First-principles data

At the DFT (r2SCAN) level, v$_{\mathrm{La}}^{0}$ in LaCoAs$_2$ [P4/nmm] (32-site supercell) shows an average outward breathing displacement of the defect's nearest neighbours of -0.054 Å and a maximum atomic displacement in the host lattice of 0.203 Å.

At the r²SCAN+rVV10 level, a neutral Cu-on-Ni antisite in NiCuAl3 [R3m] (35-atom cell) shows a density of states within about 0.4 eV of the Fermi energy of 0.331 states/eV per atom.

According to r²SCAN+rVV10, a freestanding sheet of TaWSe$_4$ [Pmma] (number of layers: 1) has a density of states within about 0.2 eV of the Fermi energy of 0.454 states/eV per atom.

At the DFT (r2SCAN) level, Zr$_2$TiGeO$_8$ [I$\bar{4}$] shows a cell parameter a of 4.920 Å and a c of 10.52 Å.

At the DFT (PBEsol) level, Si$_2$CSn [Fmm2] shows a lowest q = 0 optical phonon frequency ν$_{opt}$ (minus sign if imaginary) of 133.4 1/cm.

At the hybrid DFT (HSE06) level, an Y$_5$Ir$_2$(001) slab [C2/c] (thickness t = 3.5 Å) shows a density of states within about 0.2 eV of the Fermi energy of 0.879 states/eV per atom.

According to HISS, v$_{\mathrm{Y}}^{0}$ in YTiIr$_2$Al [I$\bar{4}$m2] (25-site supercell) has a density of states within about 0.4 eV of the Fermi energy of 0.479 states/eV per atom.

According to DFT (r2SCAN), Li$_{\mathrm{Au}}$ (site 1 of 2) in Au$_4$Ag$_3$Bi [Pmma] (1/16 substitution) has a density of states within about 0.4 eV of the Fermi energy of 0.265 states/eV per atom.

At the AM05 level, the (100) surface of Sr2Pt2In [C2/c] (9.9 Å film) shows an electron work function of 1.85 eV.

At the hybrid DFT (HSE06) level, a CuZnGaSe$_3$(010) slab [Cm] (thickness t = 5.9 Å) shows a calculated smallest valence-to-conduction band gap at the same k-point of 2.102 eV.

According to HSEsol, a neutral Sr vacancy in Sr2CaPt7Si2 [C2/m] (36-atom cell) has a density of states within about 0.4 eV of the Fermi energy of 0.271 states/eV per atom.

According to rVV10, Se$_{\mathrm{Te}}^{0}$ in Hf$_3$S$_3$Se$_2$Te [P3m1] (36-site supercell) has a density of states within about 0.4 eV of the Fermi energy of 0.173 states/eV per atom.

At the OFR2 level, IrCoNi$_2$Al$_4$ [R$\bar{3}$m] shows a density of states within about 0.4 eV of the Fermi energy of 0.462 states/eV per atom, a DOS spin polarization near E$_F$ of -22.13 % and a highest spin magnetic moment among all atomic sites of 0.838 Bohr magnetons.

According to r²SCAN+SOC, the (110) surface of TiTaW2 [F-43m] (11.2 Å film) has an electron work function of 4.72 eV.

At the r²SCAN-L level, PtNi$_4$Cu$_4$ [I4/mmm] shows a density of states within about 0.2 eV of the Fermi energy of 0.988 states/eV per atom.

According to BLYP, v$_{\mathrm{Ge}}^{0}$ in LaZn$_2$GaGe [P4/nmm] (40-site supercell) has a density of states within about 0.4 eV of the Fermi energy of 0.292 states/eV per atom.